Calculated properties

Ba2Pd4Sn3Bi (P-4m2, tetragonal); PBEsol; D(E) averaged from about 0.2 eV below to about 0.2 eV above EF: 0.575 states/eV per atom